Computed values

monoclinic Ac2LiO6Ta in P21/c, #14 by HSE06 -> calculated smallest direct gap 5.77 eV, calculated fundamental gap including spin–orbit effects 5.64 eV
BiInTe in Pnma by HSE06 -> calculated smallest direct gap 1.07 eV, calculated fundamental gap including spin–orbit effects 0.51 eV
orthorhombic AlBaGaS4 in Fddd, #70 by HSE06 -> calculated smallest direct gap 4.17 eV, calculated fundamental gap including spin–orbit effects 4.14 eV
tetragonal HgTe2Zn in I-42d, #122 by HSE06 -> calculated smallest direct gap 1.05 eV, calculated fundamental gap including spin–orbit effects 0.75 eV
orthorhombic CaPbSr in Pnma, #62 by HSE06 -> calculated smallest direct gap 0.58 eV
trigonal AlGeO3 in P-31m, #162 by HSE06 -> calculated smallest direct gap 5.04 eV, ρ 4.21 g/cm³, E_hull (compound itself excluded from the hull) 6 meV atom⁻¹
monoclinic AuI3 in P21/c, #14 by HSE06 -> calculated smallest direct gap 1.29 eV, calculated fundamental gap including spin–orbit effects 0.57 eV
beta-MoSi2 by HSE06 -> calculated smallest direct gap 1.11 eV